With ωB97M-V//ωB97X-D3(BJ), we obtain for the gas-phase dissociation B(allyl)Me2⁻ → B(allyl)Me⁻ + CH3 (remark: not checked against measurements; the ion is at best metastable) a dissociation energy at 0 K of 1.86 eV.
Calculations on F⁻ formation from gas-phase AsHF⁻ by neutral loss of AsH with ωB97M-V//ωB97X-D3(BJ) (remark: not checked against measurements) yield a dissociation energy at 0 K of 2.11 eV.
With ωB97M-V//ωB97X-D3(BJ), we obtain for the reaction FeI⁺(g) → Fe(g) + I⁺(g) (remark: not checked against measurements; includes a large, rough spin-orbit shift) a dissociation energy at 0 K of 4.74 eV.
With ωB97M-V//ωB97X-D3(BJ), we obtain for the gas-phase reaction CH3CHF⁻ → CH3CF⁻ + H (parent molecule: 1-fluoroethyl radical) (remark: not checked against measurements) a dissociation energy at 0 K of 3.55 eV.
Calculations on H⁻ formation from gas-phase MgHCl⁻ by neutral loss of MgCl with ωB97M-V//ωB97X-D3(BJ) (remark: not checked against measurements) yield a dissociation energy at 0 K of 2.69 eV.
Calculations on the gas-phase dissociation InCl2(dmp)⁺ → InCl(dmp) + Cl⁺ (dmp: 3-dimethylaminopropyl) with ωB97M-V//ωB97X-D3(BJ) (remark: not checked against measurements) yield a dissociation energy at 0 K of 8.87 eV.
Calculations on the gas-phase dissociation Fe(C4H6)(CO)3⁺ → Fe(CO)3⁺ + 1,3-C4H6 (ligand: butadiene) with ωB97M-V//ωB97X-D3(BJ) (remark: not checked against measurements; far from the other functionals) yield a dissociation energy at 0 K of 1.68 eV.
With ωB97M-V//ωB97X-D3(BJ), we obtain for the gas-phase dissociation FSO3H⁻ (in loosely held pieces) → SO2F + OH⁻ (parent molecule: fluorosulfonic acid) (remark: not checked against measurements) a dissociation energy at 0 K of 4.30 eV.
Calculations on SiH3O⁻ loss from SiCl3(OSiH3)⁻ to form SiCl3 in the gas phase with ωB97M-V//ωB97X-D3(BJ) (remark: not checked against measurements) yield a dissociation energy at 0 K of 3.08 eV.
Calculations on O⁻ formation from gas-phase SeOCl⁻ by neutral loss of SeCl with ωB97M-V//ωB97X-D3(BJ) (remark: not checked against measurements; a ground state's spin is unsure) yield a dissociation energy at 0 K of 4.50 eV.
With ωB97M-V//ωB97X-D3(BJ), we obtain for the gas-phase dissociation GeH2(vinyl)⁺ → GeH(vinyl) + H⁺ (remark: not checked against measurements) a dissociation energy at 0 K of 8.62 eV.
With ωB97M-V//ωB97X-D3(BJ), we obtain for the gas-phase fragmentation [RuF3(OH)]⁺ → [RuF3]⁺ + OH (remark: not checked against measurements; a ground state's spin is unsure) a dissociation energy at 0 K of 2.70 eV.
Calculations on the gas-phase dissociation GeF(dmamp)⁺ → GeF + dmamp⁺ (rearranged) (dmamp: 1-dimethylamino-2-methyl-2-propoxo) with ωB97M-V//ωB97X-D3(BJ) (remark: not checked against measurements) yield a dissociation energy at 0 K of 1.24 eV.
With ωB97M-V//ωB97X-D3(BJ), we obtain for the gas-phase dissociation SnH(vinyl)⁻ → Sn(vinyl) + H⁻ (remark: not checked against measurements) a dissociation energy at 0 K of 2.92 eV.
With ωB97M-V//ωB97X-D3(BJ), we obtain for the gas-phase dissociation SeH(OiPr)⁻ → Se(OiPr)⁻ + H (remark: not checked against measurements) a dissociation energy at 0 K of 1.69 eV.
With ωB97M-V//ωB97X-D3(BJ), we obtain for the gas-phase dissociation SnMe(NMe2)3⁺ → Sn(NMe2)3⁺ + CH3 (remark: not checked against measurements) a dissociation energy at 0 K of 1.99 eV.
Calculations on the gas-phase dissociation Ti(SiH3)(OMe)3⁺ (rearranged) → Ti(OMe)3 + SiH3⁺ with ωB97M-V//ωB97X-D3(BJ) (remark: not checked against measurements) yield a dissociation energy at 0 K of 3.80 eV.
With ωB97M-V//ωB97X-D3(BJ), we obtain for the fragmentation of gaseous SiF2BrI⁺ to SiF2I⁺ and a neutral Br atom (remark: not checked against measurements) a dissociation energy at 0 K of 1.92 eV.
With ωB97M-V//ωB97X-D3(BJ), we obtain for Cl⁻ formation from gas-phase TiCl2(OH)2⁻ by neutral loss of TiCl(OH)2 (remark: not checked against measurements) a dissociation energy at 0 K of 2.30 eV.
With ωB97M-V//ωB97X-D3(BJ), we obtain for the gas-phase dissociation Ta(O)Me2⁻ → Ta(O)Me + CH3⁻ (remark: not checked against measurements; spin-contaminated) a dissociation energy at 0 K of 4.38 eV.
With ωB97M-V//ωB97X-D3(BJ), we obtain for the gas-phase dissociation Mg(OH)(OEt)⁻ → Mg(OEt) + OH⁻ (remark: not checked against measurements) a dissociation energy at 0 K of 3.20 eV.
Calculations on the gas-phase dissociation CF3CF2CHF2⁻ (much stretched) → CF3CF2CHF + F⁻ (parent molecule: 1,1,1,2,2,3,3-heptafluoropropane) with ωB97M-V//ωB97X-D3(BJ) (remark: not checked against measurements; the ion is at best metastable) yield a dissociation energy at 0 K of 1.47 eV.
With ωB97M-V//ωB97X-D3(BJ), we obtain for Cl⁻ formation from gas-phase TiCl4(CO)⁻ by neutral loss of TiCl3(CO) (remark: not checked against measurements) a dissociation energy at 0 K of 2.75 eV.
With ωB97M-V//ωB97X-D3(BJ), we obtain for the gas-phase dissociation ZrCl2(NMe2)2⁺ → ZrCl(NMe2)2 + Cl⁺ (remark: not checked against measurements) a dissociation energy at 0 K of 10.37 eV.
Calculations on H loss from gas-phase CH2(SiCl3)2⁺ to give rearranged SiCl3CHSiCl3⁺ (parent molecule: bis(trichlorosilyl)methane) with ωB97M-V//ωB97X-D3(BJ) (remark: not checked against measurements) yield a dissociation energy at 0 K of 2.36 eV.
With ωB97M-V//ωB97X-D3(BJ), we obtain for the gas-phase fragmentation of SiCl2(PH3)⁺ to Cl⁺ and neutral SiCl(PH3) (remark: not checked against measurements) a dissociation energy at 0 K of 9.29 eV.
Calculations on the gas-phase dissociation CpH⁺ → Cp⁺ + H (parent molecule: cyclopentadiene) with ωB97M-V//ωB97X-D3(BJ) (remark: not checked against measurements) yield a dissociation energy at 0 K of 3.46 eV.
With ωB97M-V//ωB97X-D3(BJ), we obtain for the gas-phase dissociation TeMeBr⁺ → TeBr⁺ + CH3 (remark: not checked against measurements) a dissociation energy at 0 K of 2.69 eV.
Calculations on Cl⁻ formation from gas-phase MnCl2⁻ by neutral loss of MnCl with ωB97M-V//ωB97X-D3(BJ) (remark: not checked against measurements) yield a dissociation energy at 0 K of 2.64 eV.
Calculations on the gas-phase dissociation Pt(OAc)⁻ (rearranged) → Pt + OAc⁻ with ωB97M-V//ωB97X-D3(BJ) (remark: not checked against measurements; a ground state's spin is unsure) yield a dissociation energy at 0 K of 1.77 eV.
Calculations on the gas-phase fragmentation of PH2(NH2)⁺ to H⁺ and neutral PH(NH2) with ωB97M-V//ωB97X-D3(BJ) (remark: not checked against measurements; a structure keeps a stray imaginary mode) yield a dissociation energy at 0 K of 8.10 eV.
Calculations on the gas-phase dissociation OsOCl⁺ → OsO⁺ + Cl with ωB97M-V//ωB97X-D3(BJ) (remark: not checked against measurements; a ground state's spin is unsure) yield a dissociation energy at 0 K of 4.17 eV.